La2Fe4RhB4 [Fmmm, No. 69] / MACE-MPA-0 (machine-learned potential) (remark: without LO-TO splitting) / ω_max(Γ) 592 1/cm
Cs2BaCd2Se4 [C2/m, No. 12] / PET-OMat-S (machine-learned potential) / lowest ω_opt(Γ) (< 0 if imaginary) 33.17 1/cm